[HSE06 ΔSCF on r2SCAN geometries] amorphous mixed oxide of indium, gallium and zinc in the atomic proportions 1:3:2, Ga atom (with a share of the trapped electrons; neighbours O at 1.85, 1.89 and 1.95 Å; nearest metal Ga at 2.54 Å; 2.38 Å from the defect) at interstitial H (charge -1; as a hydroxyl; nearest metals Ga at 2.4 Å, In at 2.7 Å, In at 2.8 Å, Ga at 3.1 Å and Zn at 3.4 Å) (remark: not checked against measurements; a learned potential made the glass; metals trap two of the electrons, and in HSE06 such forms are almost never as stable as charge +1; without the cell's charged background, about 0.2 eV higher per unit of positive charge): EB(Ga 2p) − ⟨EB(Ga 2p, defect-free film)⟩ = -0.56 eV
[DD-r2SCAN] anatase (titanium dioxide), chromium substitutional on titanium (Cr_Ti), in its lowest form at each charge (remark: not checked against measurements): Ω_rel at q = 0 = -2.2 Å3